Computed values

Within optB88-vdW//rev-vdW-DF2, *CH3N(CH3)CH2CHNCH3 → *CH3N(CH3)CH2CNCH3 + *H on CoSi2(111) (Si-terminated) (remark: the same calculation in rev-vdW-DF2 missed its lab check) is found to have a forward activation barrier from the adsorbed reactant of 0.46 eV and an ETS − E(gas-phase reactant) of -1.58 eV.

the carbon-depositing step CH2C* → CH2* + C* on the (0001) face of cobalt was studied in optB88-vdW//rev-vdW-DF2 (remark: the same calculation in rev-vdW-DF2 missed its lab check), where its forward activation barrier from the adsorbed reactant equals 1.53 eV.

Within RPBE//rev-vdW-DF2, the reaction Ru(Me-amd)2* → Ru(CH3NC(CH3)NCH2)(Me-amd)* + H* on Al-terminated RuAl(100) (Me-amd: N,N'-dimethylacetamidinate) (remark: the barrier may be too low, as DFT didn't follow the whole path) is found to have a forward activation barrier from the adsorbed reactant of 1.61 eV.

Within optB88-vdW//rev-vdW-DF2, *MoOI2 → *MoOI + *I on Mo3Si(110) (Si-terminated) (remark: the same calculation in rev-vdW-DF2 missed its lab check) is found to have a forward activation barrier from the adsorbed reactant of 0.26 eV.

Within optB88-vdW//rev-vdW-DF2, C atom detachment from a C6* chain to give CCCCC* + C* on Ru(0001) (chain-C6: a chain of bare carbon atoms) (remark: the same calculation in rev-vdW-DF2 missed its lab check) is found to have a forward activation barrier from the adsorbed reactant of 1.12 eV.

the reaction Al(CH3CH(CH2)CH3)2(CH3)* → Al(CH3CH(CH2)CH3)(CH3)* + CH3CH(CH2)CH3* on Al-terminated Al3Ti(110) was studied in RPBE//rev-vdW-DF2 (remark: the reactant is unbound in this method, so this means little), where its forward activation barrier from the adsorbed reactant equals 0.35 eV.

Within r²SCAN+rVV10//rev-vdW-DF2, the reaction Ti(Cp)* → Ti* + (Cp)* on N/Ti-terminated TiN(100) (remark: the same calculation in rev-vdW-DF2 missed its lab check; the saddle has no imaginary mode on a rigid slab) is found to have a forward activation barrier from the adsorbed reactant of 2.02 eV.

Within RPBE//rev-vdW-DF2, bond scission in MoOBr2* yielding MoBr2* + O* on hexagonal MoSi2(10-11) terminated by Si atoms is found to have a forward activation barrier from the adsorbed reactant of 0.93 eV.

SiCl2CH3* → CH3* + SiCl2* on Mo(110) was studied in optB88-vdW//rev-vdW-DF2 (remark: the same calculation in rev-vdW-DF2 missed its lab check; the barrier may be far too high, as the path may not begin at the reactant's lowest pose; further bonds break past the saddle), where its forward activation barrier from the adsorbed reactant equals 2.44 eV.

Within optB88-vdW//rev-vdW-DF2, the surface reaction PtF3* → PtF2* + F* on the Si-terminated PtSi(011) surface (axes b < a < c) (remark: the same calculation in rev-vdW-DF2 missed its lab check) is found to have a forward activation barrier from the adsorbed reactant of 0.00 eV.

the reaction BH3* → BH2* + H* on Rh(111) precovered with 4.0 Cl per nm² (1.01 nm² cell) was studied in r²SCAN+rVV10//rev-vdW-DF2 (remark: the same calculation in rev-vdW-DF2 missed its lab check on clean surfaces' barriers; the slab's lower magnetic state isn't used), where its forward activation barrier from the adsorbed reactant equals 0.15 eV, its reverse reaction barrier with respect to separately adsorbed products equals 0.18 eV and its transition-state energy relative to that on the clean surface, both referenced to the gas phase equals 0.39 eV.

Within r²SCAN+rVV10//rev-vdW-DF2, dissociation of adsorbed SiHCl3 into SiCl3* and H* on Si-terminated t-WSi2(112) (tetragonal) (remark: the same calculation in rev-vdW-DF2 missed its lab check) is found to have a forward activation barrier from the adsorbed reactant of 0.52 eV and an ETS − E(gas-phase reactant) of 0.11 eV.

Within optB88-vdW//rev-vdW-DF2, CH2NH* → CH2* + NH* on Pt(111) (remark: the same calculation in rev-vdW-DF2 missed its lab check) is found to have a forward activation barrier from the adsorbed reactant of 1.79 eV and an ETS − E(gas-phase reactant) of 0.33 eV.

the reaction Ta(NH3)Cp(CO)2* → Ta(NH3)Cp(CO)* + CO* on N-terminated ε-TaN(10-11) was studied in RPBE//rev-vdW-DF2 (remark: a bond is so stretched that an adsorbate may be little more than its pieces; a pose with a barely broken bond is lower; the barrier may be far too high, as the path may not begin at the reactant's lowest pose; an earlier saddle may be higher), where its forward activation barrier from the adsorbed reactant equals 0.38 eV.

the reaction SiH2Br* → SiH2* + Br* on Si-terminated ZrSi2(021) (axes c < a < b) was studied in rev-vdW-DF2 (remark: this method missed its lab check), where its forward activation barrier from the adsorbed reactant equals 0.38 eV.

Within RPBE//rev-vdW-DF2, the reaction O2* → 2 O* on Ir(111) precovered with 2.9 PF3 per nm² (1.03 nm² cell) is found to have a forward activation barrier from the adsorbed reactant of 0.15 eV, a reverse reaction barrier with respect to separately adsorbed products of 2.18 eV and a transition-state energy relative to that on the clean surface, both referenced to the gas phase of 0.15 eV.